When a (11-20)-oriented surface of RhCoCu2Al6 (#156) (4.1 Å thick film) is calculated with DFT (r2SCAN), the work function is 4.59 eV.